With RPBE//rev-vdW-DF2, we obtain for the elementary step NbF2* + * → NbF* + F* on NbSi2(10-12) with Si termination (remark: this method puts whole depositions too far uphill; the surface itself rearranges) an energy of reaction with all species adsorbed separately of -0.41 eV.

With optB88-vdW//rev-vdW-DF2, we obtain for the dissociation of adsorbed WCl into adsorbed W and Cl on W(110) (remark: the same calculation in rev-vdW-DF2 missed its lab check) an intrinsic activation energy of the surface step, from the adsorbed reactant of 0.49 eV.

With detailed balance with unit sticking on r²SCAN+rVV10//rev-vdW-DF2, we obtain for SiCl3F adsorbed on Si-terminated Mo3Si(110) (remark: the same calculation in rev-vdW-DF2 missed its lab check on binding energies) a log10 of the rate constant for desorption in s⁻¹ at 200 °C of 11.9, a log10 of the rate constant for desorption in s⁻¹ at 300 °C of 12.5 and a log10 of the rate constant for desorption in s⁻¹ at 400 °C of 12.9.

With rev-vdW-DF2, we obtain for SiH3Cl adsorbed on Si-terminated HfSi(210) (axes b < c < a) (remark: this method missed its lab check) an E_ads (negative if bound) of -1.59 eV and an energy of formation from SiH4(g), HCl(g) and H2(g) of -2.34 eV.

With RPBE + harmonic transition-state theory on rescaled r²SCAN geometries and vibrations, we obtain for Cl migration by the interstitial mechanism in Ta [Im-3m] (under 1 bar of Cl2, as if the solution stayed dilute and no compound formed) (remark: not checked against measurements) a log₁₀ of the permeability Φ (atoms m⁻¹ s⁻¹) at 100 °C of -24.7, a log₁₀ of the permeability Φ (atoms m⁻¹ s⁻¹) at 400 °C of -5.9 and a log₁₀ of the permeability Φ (atoms m⁻¹ s⁻¹) at 800 °C of 2.8.

Calculations on an O atom (bonded to C, and to Ti of the surface; accepting an H bond from O) of intact adsorbed acetylacetone (enol) on clean (100) surface of TiN (coverage 0.86 × 10¹⁴ cm⁻²) with RPBE ΔSCF on r²SCAN+rVV10 geometries (remark: not checked against measurements) yield a core-level O 1s binding-energy shift (relative to O bonded to C in gaseous Hacac, after adding the adsorbate-free surface's work function) of -3.22 eV.

Calculations on the 10 non-hydroxyl O atoms (those within 4 Å of the defect) at interstitial H (charge +1; as a hydroxyl; nearest metals Zn at 2.4 Å, In at 2.6 Å, In at 2.7 Å, Zn at 2.8 Å and Ga at 2.9 Å) in amorphous multicomponent oxide with In, Ga and Zn cations in a mole ratio of 2:2:1 with r2SCAN (remark: not checked against measurements; a learned potential made the glass; without the cell's charged background, about 0.2 eV higher per unit of positive charge) yield a mean O 1s ΔBE (initial state, same atoms, defective minus defect-free) of 0.02 eV.

Calculations on an As-for-Ga substitution in beta-Ga2O3 [C2/m, monoclinic] (Ga_oct site, charge state +2, n_def = 1 × 10²⁰ cm⁻³, scattering by free carriers not included) with HSE06 (partly with r²SCAN force constants) + T-matrix and Boltzmann transport (remark: the same calculation in r2SCAN missed its lab check on dopants that give free carriers; the defect's scattering is probably a little low; the longest shear waves are probably too slow) yield a defect contribution to the mean phonon scattering rate at 1 THz of 0.14 ns⁻¹.

With r²SCAN + T-matrix and Boltzmann transport, we obtain for substitutional Sc in diamond cubic Si (defects of charge -1 at 1×10²⁰ cm⁻³, 300 K, single-mode relaxation time approximation, no scattering by free electrons or holes) (remark: this method missed its lab check on dopants that give free carriers; its structure depends on the supercell's size) a 50% accumulation frequency of the lattice thermal conductivity of 1.5 THz and a phonon mean free path at 50% cumulative thermal conductivity of 990 nm.

With r2SCAN, we obtain for an O atom (bonded to 2 In and 2 Zn; 3.59 Å from the defect) at interstitial H (charge -1; as H on metal; nearest metals Zn at 1.8 Å, In at 1.9 Å, Zn at 2.8 Å, Ga at 3.0 Å and Zn at 3.2 Å) in amorphous multicomponent oxide with In, Ga and Zn cations in a mole ratio of 1:2:1 (remark: such values missed their lab check; a learned potential made the glass; usually not the lowest form at this charge; includes a lasting rearrangement of the glass) a nuclear quadrupole coupling constant C_Q of ¹⁷O of -1.70 MHz and an EFG tensor asymmetry of 0.70.

With PBEsol (partly with r²SCAN force constants) + T-matrix and Boltzmann transport, we obtain for interstitial Zn in MgO [Fm-3m] (charge +2, no free-carrier scattering, 1e20 defects/cm³) (remark: the same calculation in r2SCAN missed its lab check on dopants that give free carriers; the defect's scattering is probably a little low) an average defect scattering rate of 2 THz phonons from the force-constant difference alone of 560 ns⁻¹, an average defect scattering rate of 3 THz phonons from the force-constant difference alone of 590 ns⁻¹, an average defect scattering rate of 4 THz phonons from the force-constant difference alone of 580 ns⁻¹, an average defect scattering rate of 6 THz phonons from the force-constant difference alone of 320 ns⁻¹, an average defect scattering rate of 8 THz phonons from the force-constant difference alone of 200 ns⁻¹ and an average defect scattering rate of 12 THz phonons from the force-constant difference alone of 320 ns⁻¹.

Calculations on CH3CHCH2 adsorbed on HfN(100) exposing both Hf and N atoms with detailed balance with unit sticking on optB88-vdW//rev-vdW-DF2 (remark: the same calculation in rev-vdW-DF2 missed its lab check on binding energies; the program warned about an electronic state) yield a log10 of the rate constant for desorption in s⁻¹ at 200 °C of 5.4, a log10 of the rate constant for desorption in s⁻¹ at 300 °C of 7.4 and a log10 of the rate constant for desorption in s⁻¹ at 400 °C of 8.9.

With HSE06 on r²SCAN geometries, we obtain for an In atom (bonded to 6 O; 2.69 Å from the defect) at interstitial H (charge -1; as H on metal; nearest metals Ga at 1.8 Å, In at 1.9 Å, In at 2.7 Å, Ga at 2.9 Å and Ga at 3.4 Å) in non-crystalline In-Ga oxide of metal composition In:Ga = 1:2 (remark: such values missed their lab check, which had only other elements; a learned potential made the glass; usually not the lowest form at this charge) a QCC C_Q for In-115 of 196 MHz.

Calculations on the reaction Ru(EtCp)(dmpd)* → Ru(dmpd)* + (EtCp)* on Ru(10-15) (dmpd: 2,4-dimethylpentadienyl) with harmonic transition-state theory on rev-vdW-DF2 (remark: this method missed its lab check on barriers; DFT didn't follow the whole path; an earlier saddle may be higher) yield a 200 °C forward rate constant, log10(k/s⁻¹) of 13.0, a 300 °C forward rate constant, log10(k/s⁻¹) of 13.1, a 400 °C forward rate constant, log10(k/s⁻¹) of 13.1, a log10 kb (s⁻¹ per site, unit coverages) at 300 °C of -2.9 and a log10 of the reaction probability per incident gas molecule at 300 °C of 0.0.

With BEEF-vdW on rescaled rev-vdW-DF2 geometries, we obtain for migration of the O atom deeper into Rh at its (111) surface (weakest-bound O_ads of 6 per cell (10.6 atoms nm⁻²), starting in the first 2.15 Å below the surface and ending 2.15–4.3 Å below it, both at minimum-energy sites, coadsorbates staying on the surface) (remark: not checked against measurements) an overall energy barrier without zero-point correction of 1.87 eV.

Calculations on the etch step HBr(g) → Br (on 1 Ni) + H (on 1 O) (HBr splitting its H-Br bond, starting over Ni and O) on clean (100) surface of NiO (surface area of 1.38 nm² per cell) with HSE06-D3(BJ)//r²SCAN+rVV10 (remark: not checked against measurements; no Hubbard U) yield a reaction energy ΔEr from the isolated reactants to the product of -1.53 eV.